EtSH adsorbed on bare amorphous Al2O3 (non-dissociative adsorption, θ = 0.90 nm⁻²) was studied in RPBE-D3//r²SCAN+rVV10 (remark: not checked against measurements; one small patch, and a learned potential made the glass; at best metastable, as a reacted form is lower in r2SCAN+rVV10), where its electronic adsorption energy ΔE_ads, exothermic negative equals -1.14 eV. Ta(NMe2)5 adsorbed on fluorinated wurtzite ZnO(10-10), with 11.9 F per nm² (non-dissociative adsorption, θ = 0.50 nm⁻²) was studied in r²SCAN+rVV10 (remark: not checked against measurements; the gap nearly closes, so it's sensitive to the cell and method; the surface is metastable, as it has a lower form; a bond of the surface opens), where its electronic adsorption energy ΔE_ads, exothermic negative equals -2.24 eV.